Compound	Case	Functional	Remark	Result
clean MgO(100)	surface Mg atom (bonded to 4 O, and to F of the adsorbate; 0.1 Å below the adsorbate-free surface's top heavy atom) beside reacted hexafluorobutadiene (split into C4F5 (on Mg and O) and F (on Mg)), θ = 0.71 nm⁻²	r2SCAN ΔSCF on r2SCAN+rVV10 geometries	its lab check passed, but had no case like this; other products may be lower	core-level Mg 2p3/2 binding-energy shift (relative to the substrate's own line) 1.19 eV; initial-state part of the Mg 2p3/2 shift (relative to the substrate's own line) 0.91 eV; final-state (screening) part of the Mg 2p3/2 shift (relative to the substrate's own line) 0.28 eV
(100)-oriented Si₀.₅Ge₀.₅ in the 2×1 dimer reconstruction with one chemisorbed H at every dimer atom	Mg atom (in C5H5Mg; bonded to 5 C, and to Si of the surface) of the adsorbed product of the step Si-H* + MgCp2 → Si-Mg(C5H5)* + CpH, θ = 0.82 nm⁻²	r2SCAN ΔSCF on r2SCAN+rVV10 geometries	not checked against measurements; one random arrangement of the alloy; the product may have lower forms	core-level Mg 2p3/2 binding-energy shift (relative to Mg bonded to 10 C in gaseous MgCp2) -1.37 eV; initial-state part of the Mg 2p3/2 shift (relative to Mg bonded to 10 C in gaseous MgCp2) 0.65 eV; final-state (screening) part of the Mg 2p3/2 shift (relative to Mg bonded to 10 C in gaseous MgCp2) -2.02 eV